compound  case  theory  remark  defect concentration for a 10% reduction in lattice thermal conductivity at room temperature [cm⁻³]  defect concentration for a 50% reduction in lattice thermal conductivity at room temperature [cm⁻³]
corundum (Al₂O₃)  Fᵢ center, q = +1, without phonon-carrier scattering, orientational average  r²SCAN + T-matrix and Boltzmann transport  this method missed its lab check on dopants that give free carriers; the defect's scattering is probably a little low; may not be converged in the phonon mesh  2.9e+19  4.2e+20